Computed values

| Crystal | Space group | Functional | Mean bond length between the In site and its 5 nearest neighbours [Å] |
|---|---|---|---|
| SrInS<sub>2</sub>Cl | #12 | r²SCAN | 2.621 |